DFT results

Formula; Space group; Method; Remark; Total magnetic moment per atom [μ_B/atom]
spinel cadmium cobaltite; -; r2SCAN; -; 0.0
Ca3B2O4F4; C2; r2SCAN+rVV10; -; 0.0
LaInSe2; Fm-3m; HSEsol; -; 0.0
TaNbCN; R3m; r2SCAN; -; 0.0
Y3SiBi2; Cmcm; r2SCAN; -; 0.0
ordered Rb0.5Na0.5Te; P63/mmc; r2SCAN+rVV10; -; 0.0
BaPtGe3; I4mm; r2SCAN; -; 0.0
Os6Be4Si5; Fmmm; r2SCAN; -; 0.0
Bi4Co3MnO12; P1; r2SCAN; -; 0.0
AgCrSi2O6; C2/c; r2SCAN; the magnetic order is undecided; 0.3
Pt2HfGe; P63/mmc; r2SCAN; -; 0.0
CuMgI3; R-3m; r2SCAN+rVV10; -; 0.0
ordered W1.5Mo1.5C2; P-6m2; r2SCAN; -; 0.0
NbRhSb; Pnma; PBE; -; 0.0
CuBr2; C2/m; rev-vdW-DF2; -; 0.0
Pd2V3TeS6; P-62m; r2SCAN; -; 0.0